We ran r²SCAN+rVV10 with HSE06 band edges on Ba<sub>2</sub>SnO<sub>4</sub>(001) [I4/mmm] contacted by Ag(100) [Fm-3m] (remark: this method failed a lab check: a barrier's change between two metals on one substrate) and found that its electron barrier is 1.78 eV and its hole barrier is 2.64 eV.
We ran r²SCAN+rVV10 with HSE06 band edges on Fm-3m Ca(110) on F-43m ZnSe(110) (remark: this method failed a lab check: a barrier's change between two metals on one substrate) and found that its electron barrier is 0.452 eV and its hole barrier is 1.89 eV.
When the ErScO<sub>3</sub>/4H-SiC interface is calculated with r²SCAN with hybrid band edges (remark: a learned potential made the glass; this method failed a lab check: barrier for electrons; 4f levels left out), the electron barrier is 0.0400 eV.
We ran r²SCAN+rVV10 with HSE06 band edges on AgIn<sub>5</sub>Se<sub>8</sub>(001) [P-42m] contacted by NbN(10-10) [P-6m2] (remark: this method failed a lab check: a barrier's change between two metals on one substrate) and found that its electron barrier is 0.717 eV and its hole barrier is 0.464 eV.